Computed values

PBEsol run on CsLi3S2 in P-3m1, P substituting for S, 1 in 12 finished: M_tot per cell = 1.001 Bohr magnetons, largest local magnetic moment (spin contribution) = 0.318 Bohr magnetons
PBEsol run on ordered HfMo₀.₅W₀.₅O₅ in Pm, monoclinic finished: G_VRH = 13.10 GPa, Young's modulus (Voigt–Reuss–Hill average) = 32.26 GPa, max. Γ phonon freq. (computed cell) = 1013 cm⁻¹, Poisson's ratio (Hill) = 0.232, longitudinal acoustic velocity (polycrystalline average) = 2.621 km s⁻¹, shear sound speed (polycrystalline) = 1.549 km s⁻¹
r2SCAN run on ordered AgBr₀.₅Cl₀.₅ in P4/mmm, tetragonal finished: volume = 23 Å³ per atom
PBEsol run on InC in P6₃/mmc, hexagonal, (0001) face, 7.5-Å-thick slab finished: surface energy per unit area = 0.6 J m-2
PBEsol+D3(BJ) run on C15 CaAl₂, neutral C at an interstitial site (Cᵢ), aluminum-rich, 24 atoms/cell (remark: doubtful: it includes the strain energy of another functional's geometry) finished: E_form = 1.6 eV
PBEsol run on Ga₂AlNP₂ in Imm2, orthorhombic, neutral N vacancy (VN), 30-atom cell, chemical potentials of the pure elements finished: E_form = 2.5 eV
r2SCAN run on GaAs finished: calculated band-gap energy = 0.9 eV; vs lab value: band gap = 1.35 eV (ZnS type, 298 K)
r2SCAN+SOC run on W₃Ge₂Si₄ in C2/m, monoclinic, (100) face, 11.9-Å-thick slab (remark: doubtful: it includes the strain energy of another functional's geometry) finished: surface energy per unit area = 2.5 J m-2
PBE0@PBE run on ordered Cd₀.₅Zn₀.₅Te in P3m1, trigonal, (112̄0) face, 6.6-Å-thick slab finished: ionization potential (IP) = 6.3 eV
r2SCAN+rVV10 run on ordered PbZr₀.₅Ti₀.₅O₃ in P4mm, tetragonal, neutral Pb vacancy (VPb), 30-atom cell, chemical potentials of the pure elements finished: E_form = 4.7 eV
PBE+D3 run on GeSi2N4 in P21/m, (010) surface, 4.4 Å film finished: electron affinity χ = 5.2 eV
optB88-vdW run on NbWS₃Se in P3m1, trigonal (remark: doubtful) finished: N(E) within ~0.4 eV of E_F = 0.395 states/eV per atom
rSCAN run on B5N3As2 in R3m, neutral N vacancy (site 3 of 3), 40-atom cell, from the pure elements (remark: doubtful: it includes the strain energy of another functional's geometry) finished: E_form = 1.1 eV
HSE06@PBE run on SiO₂, (100) surface slab, with a thickness of about 13 Å finished: ionization potential (IP) = 9.9 eV
PBEsol run on AgAl in P6̄m2, hexagonal, (112̄0) face, 4.4-Å-thick slab finished: mean distance to the closest neighbouring atom = 2.625 Å, z_max − z_min of the slab's atomic positions = 2.880 Å, smallest interatomic separation = 2.620 Å
WC run on oP10-FeB₄, (010) face, 7.9-Å-thick slab finished: N(E) within ~0.2 eV of E_F = 0.333 states/eV per atom, electron spin polarization in an energy window around E_F = -15.59 %, largest local magnetic moment (spin contribution) = 0.473 Bohr magnetons
HSE06 run on ZnInAlO4 in Imma finished: calculated band-gap energy = 3.9 eV
LDA run on PbSnO₂ in P4mm, tetragonal, 2D sheet, 3L (remark: doubtful) finished: ionization potential (IP) = 5.6 eV
PBEsol run on Ba4Ti2PtO10 in Cmce, neutral O vacancy (next to 2 Ti), 34-atom cell finished: mean outward relaxation of the nearest neighbours around the defect = 0.036 Å, max. displacement of host atoms = 0.341 Å
PBEsol run on zinc-blende CdS, (110) face, 8.2-Å-thick slab finished: electron affinity χ = 4.3 eV; vs lab value: CdS (P63mc): electron affinity = 4.5 eV (n-type)
r2SCAN0 run on Sc₂ZnGeO₆ in R3, rhombohedral, F replacing O (FO) (4-fold site), with 16.7% fluorine finished: calculated widest DOS gap near the Fermi level E_F = 2.185 eV, calculated highest occupied to lowest unoccupied eigenvalue gap = 1.387 eV, M_tot per cell = 1 Bohr magnetons, largest local magnetic moment (spin contribution) = 0.166 Bohr magnetons
PBEsol run on LiCu2F5 in Cmcm, (001) surface, 4.9 Å film finished: largest local magnetic moment (spin contribution) = 0.662 Bohr magnetons
PBE run on ordered TaSnS₃Te₀.₅Se₀.₅ in P3m1, trigonal (remark: doubtful: it includes the strain energy of another functional's geometry) finished: enthalpy of formation = -0.5 eV atom⁻¹
r2SCAN run on NaI in Fm3̄m, cubic, neutral I vacancy (VI), 32-atom supercell finished: calculated widest DOS gap near the Fermi level E_F = 3.141 eV, calculated highest occupied to lowest unoccupied eigenvalue gap = 0.496 eV; vs lab value: undoped NaI (rock salt, Fm-3m): band gap = 5.9 eV (mostly low-temperature values)